First-principles data

- Cu3Au-type ZrPt3, (111) face, sites: 2: the study of adsorption in the RPA (on RPBE's orbitals and structures) ΔE_RPA(top − best non-top site) for CO -0.04 eV